According to r2SCAN with HSE06 band edges, O vacancy in Y3Ga5O12 [Ia-3d] (remark: further charges may be stable) has a zero-phonon line for hole capture in charge state +1 of 2.80 eV, a reorganisation energy λ for hole capture by a centre of charge +1 of 1.39 eV, a mean phonon energy Eph for capture of a hole by the +1 charge state of 43 meV, a lower bound on the Huang–Rhys factor S for hole capture in charge state +1 of 32.3, a classical nonradiative hole-trapping barrier (defect charge +1 before capture) of 0.35 eV and an emission peak energy for radiative hole capture in charge state +1 of 1.40 eV. According to r2SCAN with HSE06 band edges, a substitutional Ba impurity at the Cs site in B₆BrCs₃H₁₂Se₄ [P6₃mc] has a zero-phonon line for hole capture in charge state -1 of 4.12 eV, a reorganisation energy λ for hole capture by a centre of charge -1 of 0.67 eV, a mean phonon energy Eph for capture of a hole by the -1 charge state of 97 meV, a classical nonradiative hole-trapping barrier (defect charge -1 before capture) of 4.40 eV, an emission peak energy for radiative hole capture in charge state -1 of 3.45 eV and an emission linewidth at 300 K for hole capture by the -1 charge state of 0.62 eV. At the r2SCAN+rVV10 with HSE06 band edges level, a substitutional O impurity at the Te site in Ga₂Te₃ [Cc] (site 4a at 0.13 0.42 0.36) shows a zero-phonon line for hole capture in charge state -2 of 0.88 eV, a reorganisation energy λ for hole capture by a centre of charge -2 of 0.30 eV, a mean phonon energy Eph for capture of a hole by the -2 charge state of 19 meV, a lower bound on the Huang–Rhys factor S for hole capture in charge state -2 of 15.8, a classical nonradiative hole-trapping barrier (defect charge -2 before capture) of 0.28 eV and an emission peak energy for radiative hole capture in charge state -2 of 0.58 eV. According to r2SCAN with HSE06 band edges, a H vacancy in H₆LiN₃Na₂ [P4₂/m] (site 8k at 0.24 0.31 0.43) (remark: further charges may be stable) has a zero-phonon line for hole capture in charge state -1 of 2.19 eV, a reorganisation energy λ for hole capture by a centre of charge -1 of 1.30 eV, a mean phonon energy Eph for capture of a hole by the -1 charge state of 55 meV, a lower bound on the Huang–Rhys factor S for hole capture in charge state -1 of 23.5, a classical nonradiative hole-trapping barrier (defect charge -1 before capture) of 0.15 eV and an emission peak energy for radiative hole capture in charge state -1 of 0.88 eV.